Simulation summary

crystal  system  functional  remark  result
amorphous alumina gate dielectric on Ge₇Sn (001)  -  r2SCAN with hybrid band edges  a learned potential made the glass; this method failed its lab check  hole injection barrier 3.86 eV; CBM of the insulator above the VBM of the semiconductor 3.25 eV
chromium/gallium antimonide (110) metal-semiconductor junction  -  r²SCAN  -  areal energy density of the interface 1.63 J/m2
discandium carbide (01-11) on dinickel silicide (100)  -  r2SCAN+rVV10  -  ideal work of separation (W_sep) 3.56 J/m2; shortest distance across the interface 1.88 Å; contact potential across the interface -1.42 eV
Cd3Bi on amorphous SiO2  -  r²SCAN  a learned potential made the glass  EWF 3.927 eV; metal work function after separation from the dielectric 4.080 eV; ideal work of separation with unrelaxed surfaces 0.048 J/m2
scandium monoselenide (100) on distrontium germanide (100)  -  r2SCAN+rVV10  this method failed a lab check: work of separation  ideal work of separation (W_sep) 0.55 J/m2
cubic cadmium sulfide (100) deposited on InGaP₂ (001) [zincblende (100)], lattice match 4  -  r2SCAN+rVV10  not checked against measurements  valence band discontinuity ΔEv (positive if higher in the film) -0.65 eV; conduction band discontinuity ΔEc (positive if higher in the film) -0.52 eV
Pnma GdScO3(001) on F-43m BAs(110)  -  r2SCAN+rVV10  -  ideal work of separation (W_sep) 2.40 J/m2; shortest distance across the interface 1.43 Å; interface dipole potential -3.38 eV
P4mm BaTiO3(100) on P-6m2 InSe(0001)  -  r2SCAN+rVV10  -  ideal work of separation (W_sep) 0.34 J/m2; shortest distance across the interface 3.07 Å; interface dipole potential 0.15 eV
Mg substituting for Ge or Si at the interface between Si₀.₅Ge₀.₅ and the Ge(001) substrate  1.55×10¹⁴ per cm²  r²SCAN  the alloy is an ordered stand-in  energy on the substitutional site in the interior of Ge relative to the main interface site -0.03 eV; E(Ge site, 6th atomic layer of Ge) − E(main interface site) -0.02 eV; energy difference ΔE (substitutional site in the 3rd Ge atomic plane minus main interfacial site) 0.00 eV; dopant energy on the Ge lattice site in the second Ge atomic layer from the interface, relative to the primary interface site 0.01 eV; energy change on moving the impurity from the main interface site to a substitutional site in the first germanium atomic layer 0.18 eV; energy with respect to the main interfacial site when replacing silicon in the first atomic layer of Si₀.₅Ge₀.₅ 0.20 eV
Fd-3m ZnGa2O4(100) on I-42d CdSnAs2(100)  -  r2SCAN+rVV10 with HSE06 band edges  -  valence band discontinuity ΔEv (positive if higher in the film) -2.98 eV; conduction band discontinuity ΔEc (positive if higher in the film) 1.25 eV
cubic zirconia (110) on cubic boron nitride (110)  -  r2SCAN+rVV10  -  ideal work of separation (W_sep) 2.45 J/m2; shortest distance across the interface 1.53 Å; interface dipole potential -2.72 eV
ditungsten boride/AlGaN₂ (000-1) metal-semiconductor junction  -  r2SCAN with HSE06 band edges  this method failed its lab check  n-type Schottky barrier 1.33 eV; p-type Schottky barrier 2.86 eV